According to DFT-PBEsol, monoclinic AlScB$_2$N$_4$ [Pm, #6] has a minimum distance from B to its nearest neighbors of 1.520 Å and a distance from B to its farthest first-shell neighbor of 1.718 Å.

According to rev-vdW-DF2, monoclinic AlBN$_2$ [Pm, #6] has a minimum distance from B to its nearest neighbors of 1.376 Å and a distance from B to its farthest first-shell neighbor of 1.376 Å.